Calculated properties

tetragonal TiMoPt$_2$ (P4/mmm, No. 123) / r2SCAN / colour CIELAB (L*): 82 / colour CIELAB (a*): 2 / colour CIELAB (b*): -1 / colour CIELAB (C*): 2
rhombohedral VMn$_4$Co$_{10}$Si$_5$ (R-3m, No. 166) / r2SCAN / electrons per atom (filled shells, V 3d): 4.0 / band centre from the Fermi level (filled shells, V 3d): -2.96 eV / electrons per atom (filled shells, Mn 3d): 5.8 / band centre from the Fermi level (filled shells, Mn 3d): -2.58 eV / electrons per atom (filled shells, Co 3d): 8.0 / band centre from the Fermi level (filled shells, Co 3d): -2.39 eV